First-principles data

We ran ωB97M-V//r²SCAN+rVV10 on F2 adsorbed on α-cristobalite SiO2(101) with 4.9 Si-CH3 per nm² (coverage 0.61 per nm², intact) (remark: not checked against measurements; at best metastable, as a reacted form is lower in r2SCAN+rVV10) and found that its adsorption energy (negative if bound) is -0.08 eV.